DFT results

Compound, Symmetry, System, Theory, Result
TiAlYBaO6, Pc, -, MS2, volume 11 Å³/atom
CdMg2As2, Ibca, -, HSE06, calculated band gap 1.4 eV
Y5N3F4, R-3m, -, "r2SCAN+D4, for the best-conducting or the mean polarisation", energy of the lowest plasmon for the best-conducting or the mean polarisation 2.41 eV
InSr, Fdd2, -, r2SCAN, magnetic moment 0.0 μB/atom
AlFe3Te2, P6_3/mmc, "double counting: fixed, bands: r2scan, kelvin: 600, wavelength: 5000", r2SCAN+DMFT at 600 K with no U on the anions and a fixed double counting, "paramagnet's gap in DMFT's optics 0.0 eV; reflectance at 5000 nm by DMFT 74 %; absorption coefficient at 5000 nm by DMFT 18.2 per μm; weight of the conductivity under 0.5 eV by DMFT, as a share of the bands' 71 %; solar absorptance of a flat surface by DMFT 55 %; daylight transmittance of a metal's 10 nm film by DMFT 40 %"
Pd3ZnO6, Cmmm, temperature: 300, "Boltzmann equation in PET-MAD, on a structure that the potential relaxed and DFT didn't", share of the lattice thermal conductivity that is tunnelling between modes at 300 K by the Boltzmann equation in a learned potential 2.70 %; share of the heat-carrying phonons' scattering that is by four-phonon collisions at 300 K by the Boltzmann equation in a learned potential 12.5 %; free path beyond which half of the heat is carried at 300 K by the Boltzmann equation in a learned potential 32.5 nm; lattice thermal conductivity along a at 300 K by the Boltzmann equation in a learned potential 11.04 W/(m K); lattice thermal conductivity along b at 300 K by the Boltzmann equation in a learned potential 8.42 W/(m K); lattice thermal conductivity along c at 300 K by the Boltzmann equation in a learned potential 15.72 W/(m K)
CuBe2CoO4, I-4, -, r2SCAN+U, volume 9 Å³/atom
SnZnPt, F-43m, -, r2SCAN, mean ε2 of the transitions between bands from 800 to 2500 nm 21.7; mean absorption of a small sphere in water from 700 to 1350 nm 1.6 μm² per μm³; mean absorption of a small sphere in water from 400 to 700 nm 32.3 μm² per μm³